| Compound | Symmetry | Case | Theory | Formation energy per atom [eV per atom] |
|---|---|---|---|---|
| orthorhombic ZrScCu4Ag6 | Pmn21, no. 31 | superlattice period 2 + 2 | MACE-MPA-0 (machine-learned potential) | -0.05 |
| RbScS2 | R3m | - | RPA@r2SCAN | -2.06 |